r²SCAN+rVV10 gives the Ti(0001)/w-Zn0.67Mg0.33O(0001)/Ti(0001) junction in short circuit (t = 8 cation layers, cation-ordered alloy (minority species in zigzag chains), Ti (hcp) strained to lattice-match the film, monodomain state) (remark: not checked against measurements; an electrode reconstructed; an interface reacted) an out-of-plane strain εzz in the middle of the film (vs. bulk at the same in-plane lattice constants) of 0.2 %.